Calculated properties

Gd2O2Se (I4/mmm)
functional: WC
magnetic moment: 2.80 μB per atom

FeCr3As4 (P2/m, monoclinic)
functional: DFT-r2SCAN
magnetic moment: 1.27 μB per atom

ScErC4 (Pmmm, orthorhombic)
functional: DFT-r2SCAN
magnetic moment: 0.47 μB per atom

VWO4 (Cmmm, orthorhombic), -2% uniaxial strain along [100]
functional: DFT-PBE
magnetic moment: 0.00 μB per atom